{"compound": "adsorbate-free C54-TiSi2(001) with respect to amorphous HfO2 with 6.7 surface OH groups/nm²", "system": "initial uptake of tetrakis(dimethylamido)hafnium after the inhibitor 3-hexyne (100 Pa; a layer with a one-molecule gap in each cell wherever it stays), precursor pressure of 10 Pa", "method": "transition-state theory on rev-vdW-DF2//r²SCAN+rVV10 (no better than guessing on published processes)", "remark": "this method missed its lab check on sticking probabilities; first steps on ideal surfaces, not a film's selectivity; one patch of a glass that a learned potential made; the slab has a lower form; this approach missed its lab check on selectivity; uptake on TiSi2(001) is rough", "log10 of the uptake rate on TiSi2(001) over that on HfO2 at 150 °C": -6.4, "log10 of the uptake rate on TiSi2(001) over that on HfO2 at 250 °C": -7.3, "log10 of the uptake rate on TiSi2(001) over that on HfO2 at 350 °C": -7.7}